First-principles data

## SrMgH4 (Cmc21, orthorhombic)
DFT (r2SCAN) results
density: 2.59 g/cm³
energy relative to the most stable decomposition products: -6 meV atom⁻¹
cohesive energy Ec: 2.63 eV/atom

## MgB4 (Pnma, orthorhombic)
HSE06, without spin-orbit coupling results
theoretical cell absorber Eg: 0.67 eV

## K2NaAlF6 (Fm-3m, cubic)
diffusion Monte Carlo on cohesion (with LDA's fixed nodes) results
atomisation energy per atom calculated with diffusion QMC: 4.694 eV/atom

## KGaH4(110) slab (Pnma, orthorhombic)
DFT (r2SCAN) results
surface formation energy: 0.17 J/m2

## Zr3SnO8 (P1, triclinic)
DFT (r2SCAN) results
shear modulus G: 86 GPa
E: 226 GPa

## NiMnIn2O6 (P21/c, monoclinic)
classical Monte Carlo in a field (on HSE06's couplings and r²SCAN+U's moments) results
volumetric ΔS_max magnitude (0–5 T): 48.5 mJ/(cm³ K)
peak specific magnetic entropy change (ΔB = 5 T): 6.9 J/(kg K)

## MgSnN2 (Pmc21, orthorhombic)
DFT (r2SCAN) results
average volume per atom: 13.9 Å³ per atom

## K2CoPt2S4 (C2/m, monoclinic)
r²SCAN+U results
shear modulus G: 9 GPa
E: 24 GPa